Computed values

| Formula | Space group | Functional | Result |
|---|---|---|---|
| VCrGe2 | P4mm | r2SCAN meta-GGA | largest atomic magnetic moment 2.72 μ_B; magnetisation μ$_{0M}$ 0.25 T; modulus of the electron spin polarization P(E$_{F}$) 29 % |
| PdFe$_{2}$Se$_{3}$ | Cmme | r2SCAN+rVV10 | enthalpy of formation -0.3 eV per atom |
| NiGeWO6 | Pbcn | r2SCAN+U | theoretical density 7.55 g/cm3; E$_{hull}$ (compound itself excluded from the hull) 55 meV atom⁻¹ |
| ThBeN$_{2}$(301) surface | I$\bar{4}$2d | r2SCAN meta-GGA | E$_{vac}$ − E$_{VBM}$ 3.2 eV |
| Co$_{2}$MoLiB$_{8}$ | Amm2 | r2SCAN meta-GGA | bulk modulus B$_{0}$ 247 GPa |
| Al$_{2}$Ni | P$\bar{6}$2m | r2SCAN meta-GGA | theoretical density 4.76 g/cm3; E$_{hull}$ (compound itself excluded from the hull) 96 meV atom⁻¹; E$_{coh}$ per atom 4.39 eV per atom; N(E$_{F}$) 0.36 per eV per atom |
| Li8TeCl6 | Fm-3m | r2SCAN+rVV10 | bulk modulus B$_{0}$ 23 GPa |
| NbZrBaSe$_{5}$ | P1 | r2SCAN meta-GGA | theoretical density 5.12 g/cm3; E$_{hull}$ (compound itself excluded from the hull) 31 meV atom⁻¹; E$_{coh}$ per atom 4.91 eV per atom |